First-principles data

With scalar-relativistic PBE0, we obtain for an isolated neutral Sr–Nb atom pair (lowest state found, referenced to the free atoms) (remark: not checked against measurements) an interaction potential at an internuclear distance of 0.7 Å of 770.0 eV, an interaction potential at an internuclear distance of 0.8 Å of 485.5 eV, an interaction potential at an internuclear distance of 0.9 Å of 311.7 eV, an interaction potential at an internuclear distance of 1 Å of 201.5 eV, an interaction potential at an internuclear distance of 1.1 Å of 131.6 eV and an interaction potential at an internuclear distance of 1.2 Å of 86.12 eV.
With r²SCAN+rVV10, we obtain for the reaction MoOF4 → MoOF3* + F* at a full inhibitor layer of acetic acid (bound by AcOH → C2H3O2* + ½ H2; 5.6 per nm²), less one molecule per cell, on bare TiN(100) (1.78 nm² cell) a r‡(Mo–F) for the reacting atoms of 2.73 Å and a r‡(F–Ti) for the reacting atoms of 1.85 Å.
Calculations on the reaction WF6 → WF5* + F* on bare Ru(0001) (1.01 nm² cell) with rev-vdW-DF2//r²SCAN+rVV10 (remark: r2SCAN+rVV10 missed its lab check on barriers; a higher saddle may lie on the way) yield an ETS − EIS, with the adsorbed state as initial state (IS) of 0.08 eV and a TS energy relative to separated reactants of -0.54 eV.
With PBE0-D3(BJ), we obtain for gaseous GeCl3Br a r(Ge-Cl) between the central atom and the ligand of 2.116 Å, a r(Ge-Br) between the central atom and the ligand of 2.264 Å, an IAO atomic charge at the Ge center of 0.96 e and a Bader charge of the central Ge atom of 1.89 e.
With DFT (LDA), we obtain for polar orthorhombic HfO₂ (space group Pca2_1) with 12.5% of the cations replaced by Gd and 12.5% by Ta (fully relaxed (zero stress), one Hf₂₄Gd₄Ta₄O₆₄ SQS realization, single ferroelectric domain, Voigt axes 1 ∥ long lattice vector and 3 ∥ P counted from fluorite) (remark: not checked against measurements) a stiffness matrix element C11 of 392 GPa, a stiffness matrix element C22 of 397 GPa, a stiffness matrix element C33 of 366 GPa, a stiffness matrix element C23 of 136 GPa, a stiffness matrix element C13 of 126 GPa and a stiffness matrix element C12 of 164 GPa.
Calculations on a surface O atom (bonded to 5 Mg, and to Zn of the adsorbate; 0.1 Å above the adsorbate-free surface's top heavy atom) beside intact adsorbed ZnEt2 on clean MgO(100) (adsorption density 0.71 nm⁻²) with r²SCAN on r²SCAN+rVV10 geometries yield an initial-state Bader charge of O (no core hole) of -1.61 e and a Q_Bader of O (final state, incl. core-hole charge) of -0.94 e.
Calculations on a C atom (bonded to H, N and C, and to Si of the surface) of intact adsorbed pyrrole on clean C54 TiSi₂(001) surface (adsorption density 0.64 nm⁻²) with PBEsol ΔSCF on r²SCAN+rVV10 geometries (remark: its lab check passed, but had no case like this; the thin slab distorts; the surface is metastable, as it has a lower form) yield a C 1s binding energy (referenced to the Fermi level, calibrated to one measured line) of 285.28 eV.
Calculations on tetragonal P42/nmc Hf₀.₅Zr₀.₅O₂ with La substituting 6.25% of the cation sites and charge-compensating vacancies on 1.56% of the O sites (+1% biaxial strain relative to the polar phase's (111) plane, lowest-energy orientation for this phase, one Hf₁₅Zr₁₅La₂O₆₃ SQS cell) with r²SCAN+rVV10 (remark: this method missed its lab check; the tetragonal cell is distorted, and is tetragonal only on average) yield an εr^S (static, mean) of 33.9, a static relative permittivity perpendicular to the film plane, strain held fixed, 4-fold axis inclined about 55° to the normal of 28.9, an ε_min^S (static, smallest principal value) of 21.0, an intermediate principal low-frequency dielectric constant at constant strain, ionic plus electronic of 35.0 and a largest principal low-frequency dielectric constant, clamped (fixed strain) of 45.6.